With rev-vdW-DF2//r2SCAN+rVV10, we obtain for the reaction SiH3Cl → SiH3* + Cl* (opening one of the surface's Si-O bonds) on dried a-SiO2 with strained, exposed Si sites and 1.4 free OH/nm² (1.45 nm² supercell) (remark: r2SCAN+rVV10 missed its lab check on barriers; an unconfirmed saddle; one patch of a glass that a learned potential made; the slab has a lower form) an activation energy from the adsorbed state of 0.31 eV and a transition-state energy relative to the separated reactants of -0.11 eV.

With rev-vdW-DF2//r2SCAN+rVV10, we obtain for the reaction GeH2(g) → GeH2* (addition to dangling bonds; the Ge atom bridges the two sites) at neighbouring atoms of two dimers in one row (bare Si and bare Si) on clean Si(001)-(2×1) (2.36 nm² surface cell) (remark: r2SCAN+rVV10 missed its lab check on barriers; a barrierless path may exist; a lower path may exist; a state with two lone dangling bonds may have a lower, spin-polarized form) an activation barrier relative to the adsorbed state of 0.83 eV, a transition-state energy relative to the separated reactants of -1.82 eV and an energy barrier of the reverse step of 0.70 eV.

Calculations on the etch step (*N)2(*NH)Si(OH) + HF(g) → (*N)2SiF(OH)···*NH2 (HF adding across the Si-N back bond (to *NH), with a neighbouring group of the surface as the proton's relay) on β-Si3N4(0001) with 6.0 OH and 6.0 NH per nm² (1.50 nm² cell) with RPBE//r2SCAN+rVV10 (remark: r2SCAN+rVV10 missed its lab check on barriers; the surface is metastable, as it has a lower form) yield an activation barrier relative to the adsorbed reactants of 1.33 eV, a transition-state energy relative to the separated reactants of 1.12 eV and an Ea (reverse) of 0.14 eV.

Calculations on the reaction BH3(g) → BH2* + H* (dissociative adsorption) at the two atoms of one dimer (bare Si and bare Si) on clean Ge(001)-2×1 terminated by a monolayer of Si (2.56 nm² surface cell) with r2SCAN+rVV10 (remark: this method missed its lab check on barriers; a higher saddle may lie on the way; the saddle covers only a later part of the step) yield an energy barrier measured from the start of the path of 0.07 eV, a transition-state energy relative to the separated reactants of -2.15 eV and an energy barrier of the reverse step of 0.03 eV.